Simulation summary

compound; space group; case; method; result
TaNbC; P3m1, #156; vanadium substitutional on niobium, 16.7% V-doped; DFT-HSE06; DOS within ~0.4 eV of E_F 0.236 states/eV per atom
Ni5Al3; Cmmm, #65; -; DFT-PBEsol; enthalpy of formation -0.58 eV atom⁻¹
indium monophosphide; -; film, in (110) orientation,, ~10 Å thick, outermost P replaced by As; DFT-PBEsol; ionization energy 4.94 eV
Ca2Ni3AlSi4; P-4m2; Hg substituting for Al, 1 in 4; DFT-PBEsol; substitution energy 0.98 eV